Simulation summary

Calculations on S in place of one N atom 2.1 Å below the TiN(100) surface with r2SCAN+rVV10 on rescaled rev-vdW-DF2 geometries (remark: the same calculation in rev-vdW-DF2 missed its lab check on pure metals) yield a substitution energy (S taken from gaseous H2S minus H2, N returned to gaseous NH3 minus 3/2 H2) of 2.98 eV and an energy of segregation from the corresponding site 4.3 Å deep to this site (negative if favorable) of 0.24 eV.
With r2SCAN+rVV10 on rescaled rev-vdW-DF2 geometries, we obtain for S_Mo in MoSi2(110) (tetragonal, Mo/Si termination, site depth 4.6 Å) (S relaxes off the site) (remark: the same calculation in rev-vdW-DF2 missed its lab check on pure metals) a S-for-Mo substitutional energy with μ(S) = E(H2S, gas) − E(H2, gas) and μ(Mo) = E(solid Mo) per atom of 5.45 eV.
With rev-vdW-DF2, we obtain for Nb(110) with one top-layer Nb atom replaced by H (H sits at the side of the vacancy, whose formation is included) (remark: this method missed its lab check on pure metals; metastable, as the impurity lies lower away from the site) an E_f(H_Nb) with μ_H = ½ E(H2, g) and μ_Nb from bulk Nb of 0.62 eV and an energy of segregation from the corresponding site 4.6 Å deep to this site (negative if favorable) of -1.43 eV.
Calculations on hydrogen incorporated substitutionally at one site in the highest atomic plane of the stepped ruthenium (10-15) surface (H sits at the side of the vacancy, whose formation is included) with r2SCAN+rVV10 on rescaled rev-vdW-DF2 geometries (remark: the same calculation in rev-vdW-DF2 missed its lab check on pure metals) yield an E_f(H_Ru) with μ_H = ½ E(H2, g) and μ_Ru from bulk Ru of -0.01 eV and an energy of segregation from the corresponding site 3.9 Å deep to this site (negative if favorable) of -2.55 eV.